compound & symmetry & theory & remark & magnetic moment [Bohr magnetons per atom] \\
\hline
CoFMn8Ni6O23 & P1, no. 1 & hybrid DFT (HSE06) & - & 0.15 \\
MoPt2Ti & Cmcm, no. 63 & DFT (r2SCAN) & - & 0.00 \\
Cr2Ho2O7 & I4_1/a, no. 88 & r²SCAN+U & 4f moments left out & 0.36 \\
AlCa3Sb3 & Pnma, no. 62 & r²SCAN+rVV10 & - & 0.00 \\
Cr3In & Immm, no. 71 & DFT (r2SCAN) & the magnetic order is undecided & 0.00 \\
cobalt(III) oxyhydroxide (CoO2H) & Pbcn, no. 60 & r²SCAN+rVV10 & - & 0.00 \\
K2Na3P3Si & P2_1/c, no. 14 & LAK & - & 0.00 \\
O5PrScSi & C2/c, no. 15 & DFT (r2SCAN) & 4f moments left out & 0.00 \\
zinc-blende gallium mononitride & - & DFT (r2SCAN) & - & 0.00 \\
Al2Be3C3 & R-3m, no. 166 & r²SCAN+rVV10 & - & 0.00 \\
FMn2N & Pna2_1, no. 33 & DFT (r2SCAN) & - & 0.00 \\
CaMg3Nb5 & P4mm, no. 99 & DFT (r2SCAN) & - & 0.00 \\
C7HN & Pnma, no. 62 & DFT (r2SCAN) & - & 0.00 \\
HN5OSi4 & Cm, no. 8 & r²SCAN+rVV10 & - & 0.00 \\
SrAg2SnO4 & Pbcm & DFT (r2SCAN) & - & 0.00 \\
La3MnPO3Te & P4/nmm & hybrid DFT (HSE06) & - & 0.00 \\
CrPt4Ru & Pmmm, no. 47 & DFT-PBEsol & - & 0.00 \\
Nd2O6VZr & P2_1/c, no. 14 & DFT (r2SCAN) & 4f moments left out & 0.00 \\
Y2FeS4 & Fd-3m & r²SCAN+rVV10 & - & 0.00 \\
thorium ditelluride (ThTe2) & Immm, no. 71 & r²SCAN+rVV10 & - & 0.00 \\
CoKO2 & I-42d, no. 122 & hybrid DFT (HSE06) & - & 0.00 \\
Al6Ge & Cmcm & DFT (r2SCAN) & - & 0.00 \\
Co2FeZn & Fm-3m, no. 225 & DFT-PBEsol & - & 1.19 \\
ordered Hg0.5Cd0.5S & I-42d, no. 122 & r²SCAN+rVV10 & - & 0.00 \\
Al2B5 & P2_1/m, no. 11 & DFT (r2SCAN) & - & 0.00 \\
P2Ru2Se & P6_3/mmc, no. 194 & r²SCAN+rVV10 & - & 0.00 \\
Ca2SeY & P4/nmm, no. 129 & DFT (r2SCAN) & - & 0.00 \\
MoN3Sc2 & P6_3/mmc, no. 194 & DFT (r2SCAN) & - & 0.00 \\
Gd2Mg2O5 & P-3m1, no. 164 & DFT (r2SCAN) & - & 0.00 \\
Cs4TeS5 & P21/m & DFT (r2SCAN) & - & 0.00 \\
SbTe3 & R-3m, no. 166 & r²SCAN+rVV10 & - & 0.00 \\
AcBaGe3 & I-42d, no. 122 & hybrid DFT (HSE06) & - & 0.00 \\